[HSEsol] Ag2Zn2InGaS6 (P1): calculated band gap Eg = 1.61 eV
[HSE06 hybrid DFT] Mg4NiRhCo2Sb4 (I222): calculated band gap Eg = 0.00 eV
[HSE06 hybrid DFT] GaB3N3P(11-20) surface (P3m1), 5.8 Å thick film: calculated band gap Eg = 1.83 eV
[r2SCAN meta-GGA] LiLuNiGe(110) surface (F-43m), 6.5 Å thick film: calculated band gap Eg = 0.00 eV
[r²SCAN+SOC] MgSc2In(110) surface (Pmmm), 10.3 Å thick film: calculated band gap Eg = 0.00 eV
[r²SCAN0] BaSr2In3Sn3H3 (R3): calculated band gap Eg = 1.63 eV
[HSE06 hybrid DFT] RuPt4Pd3(100) surface (I4/mmm), 5.8 Å thick film: calculated band gap Eg = 0.00 eV
[r2SCAN meta-GGA] MnSeF (P3m1), sheet, 1 layer: calculated band gap Eg = 0.00 eV